Computed values

ZnMgY (P63/mmc) | r2SCAN | ε″ (interband, 0.5 eV) 40 | ε″ (interband, 0.75 eV) 20 | ε″ (interband, 1 eV) 15 | ε″ (interband, 1.25 eV) 7.7 | ε″ (interband, 1.5 eV) 6.8 | ε″ (interband, 2 eV) 19
Au2TlNaTe2 (P-3m1) | r2SCAN+rVV10 | ε″ (interband, 0.5 eV) 11 | ε″ (interband, 0.75 eV) 10 | ε″ (interband, 1 eV) 8.7 | ε″ (interband, 1.25 eV) 7.2 | ε″ (interband, 1.5 eV) 6.3 | ε″ (interband, 2 eV) 5.5
Zn8Pt4Mg (I4/mmm) | r2SCAN | ε″ (interband, 3 eV) 6.9 | ε″ (interband, 5 eV) 7.3
DyLiGe (P-62m) | r2SCAN | ε″ (interband, 0.5 eV) 14 | ε″ (interband, 0.75 eV) 8.7 | ε″ (interband, 1 eV) 10 | ε″ (interband, 1.25 eV) 13 | ε″ (interband, 1.5 eV) 16 | ε″ (interband, 2 eV) 22
AlAuCa4 (P21/m) | r2SCAN | ε″ (interband, 0.5 eV) 77 | ε″ (interband, 0.75 eV) 46 | ε″ (interband, 1 eV) 29 | ε″ (interband, 1.25 eV) 22 | ε″ (interband, 1.5 eV) 19 | ε″ (interband, 2 eV) 11
Ga2Ag4Mg (Fddd) | r2SCAN | ε″ (interband, 3 eV) 7.8 | ε″ (interband, 5 eV) 2.9
TiNbGaN (P-6m2) | r2SCAN | ε″ (interband, 0.5 eV) 26 | ε″ (interband, 0.75 eV) 56 | ε″ (interband, 1 eV) 35 | ε″ (interband, 1.25 eV) 21 | ε″ (interband, 1.5 eV) 17 | ε″ (interband, 2 eV) 20
AlPdHf4 (I422) | r2SCAN | ε″ (interband, 3 eV) 13 | ε″ (interband, 5 eV) 6.6
RhSbO4 (Cmmm) | r2SCAN | ε″ (interband, 3 eV) 2.2 | ε″ (interband, 5 eV) 7.1
Ti3Ni12Sn (P4/mmm) | r2SCAN | ε″ (interband, 0.5 eV) 13 | ε″ (interband, 0.75 eV) 42 | ε″ (interband, 1 eV) 47 | ε″ (interband, 1.25 eV) 55 | ε″ (interband, 1.5 eV) 56 | ε″ (interband, 2 eV) 36
Cu2TiAl (Fm-3m) | r2SCAN | ε″ (interband, 3 eV) 10 | ε″ (interband, 5 eV) 15
Rh3V12Si (Pmmm) | r2SCAN | ε″ (interband, 3 eV) 18 | ε″ (interband, 5 eV) 10
Sn4Ga3ZnBa2 (P-4m2) | r2SCAN | ε″ (interband, 3 eV) 18 | ε″ (interband, 5 eV) 5.1
AgCu3 (Cmmm) | r2SCAN | ε″ (interband, 3 eV) 6.0 | ε″ (interband, 5 eV) 5.3
HfPd9Bi2 (P4/mmm) | r2SCAN | ε″ (interband, 0.5 eV) 38 | ε″ (interband, 0.75 eV) 44 | ε″ (interband, 1 eV) 36 | ε″ (interband, 1.25 eV) 32 | ε″ (interband, 1.5 eV) 28 | ε″ (interband, 2 eV) 33
Sr4Zn2AlSi5 (P-6m2) | r2SCAN | ε″ (interband, 0.5 eV) 15 | ε″ (interband, 0.75 eV) 8.2 | ε″ (interband, 1 eV) 8.2 | ε″ (interband, 1.25 eV) 13 | ε″ (interband, 1.5 eV) 12 | ε″ (interband, 2 eV) 8.7
SnInPt2Sr (P21/m) | r2SCAN | ε″ (interband, 3 eV) 7.5 | ε″ (interband, 5 eV) 5.3
Al2Fe7 (P-3m1) | r2SCAN | ε″ (interband, 3 eV) 13 | ε″ (interband, 5 eV) 6.1
ordered PdGe0.5Si0.5 (Pmn21) | r2SCAN | ε″ (interband, 3 eV) 14 | ε″ (interband, 5 eV) 9.1
Al3Co2La3 (C2/m) | r2SCAN | ε″ (interband, 3 eV) 15 | ε″ (interband, 5 eV) 7.2
AlCo2Sc3 (P4/mmm) | r2SCAN | ε″ (interband, 3 eV) 16 | ε″ (interband, 5 eV) 8.4
Co2CrGe (P4/mmm) | r2SCAN | ε″ (interband, 0.5 eV) 42 | ε″ (interband, 0.75 eV) 31 | ε″ (interband, 1 eV) 31 | ε″ (interband, 1.25 eV) 16 | ε″ (interband, 1.5 eV) 14 | ε″ (interband, 2 eV) 19
LaSbO (C2/m) | r2SCAN | ε″ (interband, 0.5 eV) 59 | ε″ (interband, 0.75 eV) 25 | ε″ (interband, 1 eV) 43 | ε″ (interband, 1.25 eV) 12 | ε″ (interband, 1.5 eV) 6.5 | ε″ (interband, 2 eV) 4.1
Mg5In4 (I4/mmm) | r2SCAN | ε″ (interband, 3 eV) 4.5 | ε″ (interband, 5 eV) 0.90